First-principles data

Hf2Si2O5N2 glass, reaction Hf-O + NH3 → Hf-NH2 + H-O of one molecule with one Hf-O bond, at one 2.33 Å bond picked as typical, with the attacked Hf bonded to 5 O and 2 N, and the leaving O to 1 Si and 2 Hf at angles of 87° and 108° to the bond, before the molecule comes by r2SCAN+rVV10 (remark: a learned potential made the glass) → Bader charge of the attacked Hf 2.57 e, Bader charge of the leaving O -1.49 e
HfSiO4 glass, reaction Hf-O + H2S → Hf-SH + H-O of one molecule with one Hf-O bond, at one 2.06 Å bond picked as typical, with the attacked Hf bonded to 6 O, and the leaving O to 3 Hf at angles of 111° and 115° to the bond, at the transition state by r2SCAN+rVV10 (remark: a learned potential made the glass; other bonds change too; the attacked bond doesn't fully break) → Bader charge of the attacked Hf 2.66 e, Bader charge of the leaving O -1.29 e, Bader charge of the molecule's S -0.45 e, Bader charge of the transferred H 0.47 e